DFT results

When a (11-20)-oriented CuGaPCl surface (R3m, No. 160) (t_film = 7.7 Å) is calculated with RPBE, the IP is 5.36 eV.
We ran DFT (PBEsol) on a (001)-oriented W2MoSi6 surface (C222, No. 21) (t_film = 19.8 Å) and found that its surface formation energy is 2.26 J m-2.
When Mg2Cd2TeSe3 (C2) is calculated with DFT (PBEsol), the harmonic average of the effective mass of holes over crystal directions is 0.315 m_0 and the mixing energy relative to MgCdTe2 and MgCdSe2 in the I-42d structure is 7.804 meV per atom.
We ran DFT (PBEsol) on a (0001)-oriented C40 CrSi2 surface (P6_222, No. 180) (t_film = 10.6 Å) (remark: doubtful: it includes the strain energy of another functional's geometry) and found that its surface formation energy is 2.17 J m-2.
When Co substituting for Cr in CrNbS4 (P-6m2) (1 in 4) is calculated with rVV10 (remark: doubtful: the cells may be in different spin or electronic states, so their differences needn't come from the stated change), the change in cell volume per atom is 1.016 %.
When the (101) surface of SrCo2As2 (I4/mmm) (11.3 Å film) is calculated with DFT (PBE), the DOS within ~0.2 eV of EF is 0.740 states/eV per atom and the largest on-site spin moment is 0.004 Bohr magnetons.
When a (100)-oriented Sc3GaN4 surface (I4/mmm, No. 139) (t_film = 9.0 Å) is calculated with hybrid DFT (HSE06), the theoretical minimum direct band gap is 2.061 eV.
When a (100)-oriented LaIr2Si2 surface (I4/mmm, No. 139) (t_film = 4.1 Å) is calculated with DFT (r2SCAN), the work function is 4.09 eV.
When a (11-20)-oriented LiGaAsI surface (R3m, No. 160) (t_film = 12.4 Å) is calculated with PBE+D3, the EA is 3.95 eV.
When AlInGa2S6 (R3, No. 146) is calculated with PET-OMat-S (machine-learned potential), the modulus of rigidity (Hill average) is 25.29 GPa, the Young's modulus (Voigt–Reuss–Hill average) is 68.59 GPa, the maximum phonon frequency at Γ (simulation cell) is 354.5 cm-1, the mixing energy relative to InGaS3 and AlGaS3 in the R3c structure is 2.320 meV per atom, the νH is 0.356 and the aggregate compressional wave velocity VP is 5.293 km s⁻¹.
We ran DFT (PBEsol) on CrFeSeTe (P3m1, No. 156) and found that its DOS within ~0.2 eV of EF is 0.515 states/eV per atom, its average Fermi velocity is 3.137 10⁵ m/s, its DOS spin polarization near EF is 72.17 % and its largest on-site spin moment is 2.829 Bohr magnetons.
When orthorhombic PtGe is calculated with DFT (PBE), the DOS within ~0.2 eV of EF is 0.240 states/eV per atom.